## monoclinic hafnium oxide, Sn–H defect pair (Sn_Hf–H_i), spin state with total moment 0 μB for defect charge +1 and 1 μB for defect charge 0
r2SCAN meta-GGA results
remark: one charge is never the lowest (negative U); from an extrapolated curve; such barriers missed their lab check, and real ones can be far lower
classical capture barrier from the configuration-coordinate curves (electron capture at charge +1): 0.00 eV
Marcus capture barrier (electron capture at charge +1): 0.01 eV

## bixbyite indium oxide, N–H defect pair (N_O–H_i), spin state with total moment 1 μB for defect charge +3 and 0 μB for defect charge +2, metastable form of the defect at charge +3
HSE06 hybrid DFT results
remark: it has rearranged away from the named sites; one charge is never the lowest (negative U); the pair isn't bound at some charges; one vibration describes it poorly; such barriers missed their lab check, and real ones can be far lower
classical capture barrier from the configuration-coordinate curves (electron capture at charge +3): 0.09 eV
Marcus capture barrier (electron capture at charge +3): 0.10 eV

## HfZrO4 (Pc), W on Hf's site next to interstitial H, net spin 2 μB at charge -1 and 1 μB at charge -2, in a metastable form at charge -1
HISS results
remark: such barriers missed their lab check, and real ones can be far lower
classical capture barrier from the configuration-coordinate curves (electron capture at charge -1): 0.01 eV
Marcus capture barrier (electron capture at charge -1): 0.01 eV

## diamond cubic Si (Fd-3m), In on Si's site next to interstitial Ni, net spin 0 μB at charge +1 and 1 μB at charge 0
DD-r2SCAN results
remark: such barriers missed their lab check, and real ones can be far lower
classical capture barrier from the configuration-coordinate curves (hole capture at charge 0): 0.02 eV
Marcus capture barrier (hole capture at charge 0): 0.02 eV

## monoclinic IGZO (InGaZnO4) (No. 10), N–Si defect pair (NO–SiGa), with an ordered cation distribution, O site with local environment 2 Ga + 2 Zn, mean neighbour distance 2.03 Å, net spin moment 0 μB when the charge is +2 and 1 μB when it is +1, in a metastable geometry when it is +2
DD-r2SCAN results
remark: a lower electronic state was found; one vibration describes it poorly; from an extrapolated curve; such barriers missed their lab check, and real ones can be far lower
classical capture barrier from the configuration-coordinate curves (electron capture at charge +2): 0.07 eV

## baddeleyite (zirconia), Zr-site La (LaZr), spin state with total moment 1 μB for defect charge 0 and 0 μB for defect charge -1
DD-r2SCAN results
remark: the same atoms are lower as another defect; such barriers missed their lab check, and real ones can be far lower
classical capture barrier from the configuration-coordinate curves (electron capture at charge 0): 1.32 eV

## wurtzite aluminum nitride, Ga–vacancy defect pair (GaAl–VN), spin state with total moment 0 μB for defect charge +3 and 1 μB for defect charge +2
r2SCAN meta-GGA results
remark: such barriers missed their lab check, and real ones can be far lower
classical capture barrier from the configuration-coordinate curves (hole capture at charge +2): 0.18 eV
Marcus capture barrier (hole capture at charge +2): 0.18 eV

## wurtzite GaN (P63mc), Li on Ga's site next to Zn on Ga's site, net spin 2 μB at charge +1 and 1 μB at charge 0
HISS results
remark: such barriers missed their lab check, and real ones can be far lower
classical capture barrier from the configuration-coordinate curves (electron capture at charge +1): 0.95 eV
Marcus capture barrier (electron capture at charge +1): 0.92 eV
classical capture barrier from the configuration-coordinate curves (hole capture at charge 0): 0.00 eV
Marcus capture barrier (hole capture at charge 0): 0.01 eV

## beta-Si3N4 (P63/m), Al on Si's site next to Si on N's site, on the N site with 3 Si neighbours at a mean 1.73 Å, net spin 1 μB at charge +3 and 0 μB at charge +2, in a metastable form at charge +3
HISS results
remark: it has rearranged away from the named sites; one charge is never the lowest (negative U); such barriers missed their lab check, and real ones can be far lower
classical capture barrier from the configuration-coordinate curves (hole capture at charge +2): 0.09 eV
Marcus capture barrier (hole capture at charge +2): 0.09 eV

## 3C-silicon carbide, Si-site Zn (ZnSi), spin state with total moment 1 μB for defect charge -1 and 0 μB for defect charge -2
HSE06 hybrid DFT results
remark: from an extrapolated curve; such barriers missed their lab check, and real ones can be far lower
classical capture barrier from the configuration-coordinate curves (hole capture at charge -2): 0.92 eV

## alpha-quartz silica (No. 154), P–P defect pair (PSi–PSi), spin state with total moment 1 μB for defect charge -1 and 0 μB for defect charge -2, metastable form of the defect at charge -2
HISS results
remark: one charge is never the lowest (negative U); it has rearranged away from the named sites; one vibration describes it poorly; such barriers missed their lab check, and real ones can be far lower
classical capture barrier from the configuration-coordinate curves (electron capture at charge -1): 0.16 eV
Marcus capture barrier (electron capture at charge -1): 0.07 eV
Marcus capture barrier (hole capture at charge -2): 2.06 eV

## alpha-Al2O3 (R-3c), Ge on Al's site next to a vacancy of O, net spin 1 μB at charge 0 and 0 μB at charge -1
r2SCAN meta-GGA results
remark: such barriers missed their lab check, and real ones can be far lower
classical capture barrier from the configuration-coordinate curves (electron capture at charge 0): 0.08 eV
Marcus capture barrier (electron capture at charge 0): 0.08 eV

## wurtzite zinc oxide, O-site P (PO), spin state with total moment 0 μB for defect charge +1 and 1 μB for defect charge 0
r2SCAN meta-GGA results
remark: one charge is never the lowest (negative U); the spin is unsure; a lower electronic state was found; one vibration describes it poorly; such barriers missed their lab check, and real ones can be far lower
classical capture barrier from the configuration-coordinate curves (electron capture at charge +1): 0.39 eV
classical capture barrier from the configuration-coordinate curves (hole capture at charge 0): 0.14 eV

## monoclinic gallium oxide, Ga-site Na (NaGa), Ga site with O coordination number 6 and average bond distance 2.00 Å, supercell moment 2 μB for charge +2, 1 μB for charge +1
r2SCAN meta-GGA results
remark: one charge would lose its carrier to a band; the host also self-traps holes; such barriers missed their lab check, and real ones can be far lower
classical capture barrier from the configuration-coordinate curves (hole capture at charge +1): 0.23 eV

## zinc-blende gallium arsenide, interstitial W (W_i), spin state with total moment 2 μB for defect charge +2 and 1 μB for defect charge +1
DD-r2SCAN results
remark: from an extrapolated curve; such barriers missed their lab check, and real ones can be far lower
classical capture barrier from the configuration-coordinate curves (electron capture at charge +2): 0.73 eV
classical capture barrier from the configuration-coordinate curves (hole capture at charge +1): 0.14 eV

## h-boron nitride (No. 194), B-site Mg (MgB), spin state with total moment 1 μB for defect charge 0 and 0 μB for defect charge -1
DD-r2SCAN results
remark: it has rearranged away from the named sites; from an extrapolated curve; such barriers missed their lab check, and real ones can be far lower
classical capture barrier from the configuration-coordinate curves (hole capture at charge -1): 1.57 eV